First-principles data

* trigonal ordered In0.5Al0.5P0.5As0.5 in No. 156: DFT-PBEsol lowest optical phonon at the zone centre (negative if imaginary) 57.34 cm⁻¹
* TaSiAs in P4/nmm: MACE-MPA-0 (machine-learned potential) lowest optical phonon at the zone centre (negative if imaginary) 104.7 cm⁻¹
* chalcopyrite BeSnAs2: PET-OMAD-S+D3(BJ) (machine-learned potential) lowest optical phonon at the zone centre (negative if imaginary) 69.50 cm⁻¹
* hexagonal aluminum monoxycarbide in No. 187, at 6 GPa: DFT-r2SCAN lowest optical phonon at the zone centre (negative if imaginary) 335.3 cm⁻¹
* Pb2RuSnO6 in P4/mmm: MACE-MPA-0 (machine-learned potential) lowest optical phonon at the zone centre (negative if imaginary) -88.20 cm⁻¹
* GeSi3O8 in Immm, +6.75% shear strain between [010] and [100]: DFT-PBEsol lowest optical phonon at the zone centre (negative if imaginary) 193.6 cm⁻¹
* AlBN2 in P-6m2, at 3 GPa: PBE+D3(BJ) lowest optical phonon at the zone centre (negative if imaginary) -164.3 cm⁻¹
* 2H-gallium(III) phosphide, +2% biaxial strain in the (10-10) plane: GFN1-xTB (tight binding) lowest optical phonon at the zone centre (negative if imaginary) 73.92 cm⁻¹